| compound | space group | functional | remark | highest-frequency Γ mode without LO–TO splitting [cm^-1] |
|---|---|---|---|---|
| cubic FeNi | Pm-3m | EAM (force field) | without LO-TO splitting | 265 |